Calculated properties

Task: estimate the r2SCAN result for H interstitial near the interface between Al2O3 and In-terminated InP(001) (0.7 Å into the amorphous Al2O3 from interface 2, the lower cation-terminated (001) face of InP against Al2O3, bonded to 1 O at charge +1, bonded to 1 In at charge -1) (remark: one site in one model; a metastable level in HSE06; the H stays a proton, with its electrons on the stack's own atoms; the same calculation in HSE06 missed its lab check).
Answer: energy of the 0/-1 transition level relative to the valence-band edge of InP 0.69 eV